{"formula": "gas-phase ion-pair formation e⁻ + Zr(MeCp)Me(OMe) → ZrMe(OMe)⁺ + MeCp⁻ + e⁻", "xc": "ωB97M-V//ωB97X-D3(BJ)", "remark": "not checked against measurements", "thermochemical threshold energy at 0 K [eV]": 8.91}
{"formula": "gas-phase ion-pair formation e⁻ + Rh(acac)(C2H4) → Rh(C2H4)⁺ + acac⁻ + e⁻", "case": "acac: acetylacetonato", "xc": "PBE0-D3(BJ)//ωB97X-D3(BJ)", "remark": "not checked against measurements", "thermochemical threshold energy at 0 K [eV]": 7.78}
{"formula": "the gas-phase dissociative electron attachment e⁻ + GaBr2I → GaBrI⁻ + Br", "xc": "CCSD(T)//ωB97X-D3(BJ)", "remark": "not checked against measurements", "thermochemical threshold energy at 0 K [eV]": 0.29}
{"formula": "gas-phase dissociative ionization e⁻ + GaMe2(OH2) → GaMe2⁺ + H2O + 2 e⁻", "xc": "B2GP-PLYP-D3(BJ)//ωB97X-D3(BJ)", "remark": "not checked against measurements", "thermochemical threshold energy at 0 K [eV]": 6.16}
{"formula": "gas-phase DI process e⁻ + InH(NH2)2 → 2e⁻ + InH(NH2)⁺ + NH2", "xc": "B2GP-PLYP-D3(BJ)//ωB97X-D3(BJ)", "remark": "not checked against measurements; a structure keeps a stray imaginary mode", "thermochemical threshold energy at 0 K [eV]": 9.75}
{"formula": "gas-phase ion-pair formation e⁻ + AlEtCl → AlCl⁻ + C2H5⁺ + e⁻", "xc": "r²SCAN-D4//ωB97X-D3(BJ)", "remark": "not checked against measurements", "thermochemical threshold energy at 0 K [eV]": 9.30}
{"formula": "dissociative electron attachment to gas-phase BCl(NH2)2 yielding B(NH2)2⁻ + Cl", "xc": "r²SCAN-D4//ωB97X-D3(BJ)", "remark": "not checked against measurements", "thermochemical threshold energy at 0 K [eV]": 5.29}
{"formula": "process e⁻ + FeCl(CO)2 → FeCl(CO)⁻ + CO (DEA, gas phase)", "xc": "r²SCAN-D4//ωB97X-D3(BJ)", "remark": "not checked against measurements; a ground state's spin is unsure", "thermochemical threshold energy at 0 K [eV]": -0.41}
{"formula": "gas-phase ion-pair formation e⁻ + SiCl2(NCMe) → SiCl(NCMe)⁺ + Cl⁻ + e⁻", "case": "NCMe: acetonitrile", "xc": "ωB97M-V//ωB97X-D3(BJ)", "remark": "not checked against measurements", "thermochemical threshold energy at 0 K [eV]": 6.52}
{"formula": "gas-phase ion-pair formation e⁻ + SnMe2 → SnMe⁺ + CH3⁻ + e⁻", "xc": "B2GP-PLYP-D3(BJ)//ωB97X-D3(BJ)", "remark": "not checked against measurements", "thermochemical threshold energy at 0 K [eV]": 9.08}
{"formula": "gas-phase dissociative electron attachment e⁻ + TeMe(NHMe) → Te(NHMe) + CH3⁻", "xc": "B2GP-PLYP-D3(BJ)//ωB97X-D3(BJ)", "remark": "not checked against measurements", "thermochemical threshold energy at 0 K [eV]": 2.10}
{"formula": "dissociative electron attachment to gas-phase CFCl2 yielding CFCl⁻ + Cl", "xc": "PBE0-D3(BJ)//ωB97X-D3(BJ)", "remark": "not checked against measurements", "thermochemical threshold energy at 0 K [eV]": 1.66}
{"formula": "gas-phase dissociative electron attachment e⁻ + Cu(OH)(Me-amd) → Cu(OH)⁻ + Me-amd", "case": "Me-amd: N,N'-dimethylacetamidinato", "xc": "ωB97M-V//ωB97X-D3(BJ)", "remark": "not checked against measurements", "thermochemical threshold energy at 0 K [eV]": 1.76}
{"formula": "gas-phase dissociative ionization e⁻ + ScCl3(SMe2) → ScCl2(SMe2)⁺ + Cl + 2 e⁻", "xc": "B2GP-PLYP-D3(BJ)//ωB97X-D3(BJ)", "remark": "not checked against measurements", "thermochemical threshold energy at 0 K [eV]": 11.37}
{"formula": "the gas-phase dissociative electron attachment e⁻ + AlMe3(NCMe) → AlMe3⁻ + MeCN", "case": "NCMe: acetonitrile", "xc": "ωB97M-V//ωB97X-D3(BJ)", "remark": "not checked against measurements", "thermochemical threshold energy at 0 K [eV]": 0.90}
{"formula": "gas-phase dissociative electron attachment e⁻ + ZnMe(nPr) → Zn(nPr) + CH3⁻", "xc": "ωB97M-V//ωB97X-D3(BJ)", "remark": "not checked against measurements", "thermochemical threshold energy at 0 K [eV]": 3.05}
{"formula": "gas-phase dissociative electron attachment e⁻ + nBuOH → CH3CH2CH2CH2O + H⁻", "case": "parent molecule: 1-butanol", "xc": "CCSD(T)//ωB97X-D3(BJ)", "remark": "not checked against measurements", "thermochemical threshold energy at 0 K [eV]": 3.71}
{"formula": "gas-phase DI process e⁻ + AlCl2(NSi2H6) → 2e⁻ + AlCl2⁺ + NSi2H6", "xc": "ωB97M-V//ωB97X-D3(BJ)", "remark": "not checked against measurements", "thermochemical threshold energy at 0 K [eV]": 12.58}
{"formula": "the gas-phase dissociative ionization e⁻ + ZnEt(NCO) → Zn(NCO) + C2H5⁺ + 2 e⁻", "xc": "CCSD(T)//ωB97X-D3(BJ)", "remark": "not checked against measurements", "thermochemical threshold energy at 0 K [eV]": 11.29}
{"formula": "gas-phase dissociative ionization e⁻ + SiF3(Me-amd) → SiF2(Me-amd)⁺ + F + 2 e⁻", "case": "Me-amd: N,N'-dimethylacetamidinato", "xc": "PBE0-D3(BJ)//ωB97X-D3(BJ)", "remark": "not checked against measurements", "thermochemical threshold energy at 0 K [eV]": 11.55}
{"formula": "the gas-phase ion-pair formation e⁻ + GeH(CF3) → Ge(CF3)⁺ (rearranged) + H⁻ + e⁻", "xc": "B2GP-PLYP-D3(BJ)//ωB97X-D3(BJ)", "remark": "not checked against measurements", "thermochemical threshold energy at 0 K [eV]": 9.57}
{"formula": "loss of H⁻ from V(O)H on gas-phase electron attachment to leave neutral VO", "xc": "r²SCAN-D4//ωB97X-D3(BJ)", "remark": "not checked against measurements", "thermochemical threshold energy at 0 K [eV]": 1.72}
{"formula": "gas-phase reaction e + FeF → Fe⁺ + F + 2e", "xc": "CCSD(T)//ωB97X-D3(BJ)", "remark": "not checked against measurements; a ground state's spin is unsure", "thermochemical threshold energy at 0 K [eV]": 12.58}
{"formula": "gas-phase ion-pair formation e⁻ + Me2NNH2 → CH3N(CH2)NH2⁺ + H⁻ + e⁻", "case": "parent molecule: 1,1-dimethylhydrazine", "xc": "r²SCAN-D4//ωB97X-D3(BJ)", "remark": "not checked against measurements", "thermochemical threshold energy at 0 K [eV]": 8.70}